{"compound": "ZrPdCuAl", "space_group": "F-43m", "method": "DFT (r2SCAN)", "absorptive part ε2 of the interband dielectric function averaged from 800 to 2500 nm": 29}
{"compound": "double perovskite Pr2CoTiO6", "method": "r²SCAN+U", "atomic volume [Å^3/atom]": 12.2}
{"compound": "LaY2ScBi4", "space_group": "P2/m", "method": "r²SCAN+rVV10", "nearest-neighbour Sc–Bi distance [Å]": 3.10, "nearest-neighbour Y–Bi distance [Å]": 3.10, "nearest-neighbour La–Bi distance [Å]": 3.21}
{"compound": "SrLa2PtO5", "space_group": "P4/mbm", "method": "r²SCAN shifted to the HSE06 gap", "threshold energy for direct absorption of 1 per micrometer [eV]": 4.19, "calculated onset energy in excess of the band gap Eg [eV]": 0.37, "threshold energy for direct absorption of 10 per micrometer [eV]": 4.36, "direct contribution to the absorption coefficient at 589 nm [per μm]": 0.00, "ideal PCE at 0.5 μm absorber thickness (direct transitions only) [%]": 0.0}
{"compound": "AgZn2Al", "space_group": "Pmmm", "method": "DFT (r2SCAN)", "CIELAB lightness L*": 92, "colour parameter a*": -2, "b*": 6, "CIELAB chroma C*": 6}
{"compound": "La4CuGa", "space_group": "P21/m", "method": "DFT (r2SCAN)", "real part of the dielectric function at 633 nm": -10, "imaginary relative permittivity (2nk) at 633 nm": 25}
{"compound": "Co2NiSi2", "space_group": "Pmma", "method": "DFT (r2SCAN)", "CIELAB lightness L*": 78, "colour parameter a*": 1, "b*": 11, "CIELAB chroma C*": 11}
{"compound": "CsCuS6", "space_group": "P-1", "method": "r²SCAN+rVV10", "dNN(S–S) [Å]": 2.04, "nearest-neighbour Cu–S distance [Å]": 2.28, "nearest-neighbour Cs–S distance [Å]": 3.54}